Calculated properties

Within HSE06, Sn$_{Ge}$-H$_{i}$ in Ge (at the measured lattice, charge 0, spin 1/2, about C3v symmetry, nucleus: Ge with 4 Ge at 2.45 Å, 4.11 Å from the atom with the most spin, mean of 3 alike) (remark: this charge is never the stable one; sensitive to the k-mesh; rough, as it's sensitive to the k-mesh; the isotropic part lacks core polarization) is found to have a ⁷³Ge Fermi contact hyperfine interaction of -8.58 MHz and a ⁷³Ge dipolar hyperfine constant T (A∥ = a$_{iso}$ + 2T) of -1.14 MHz.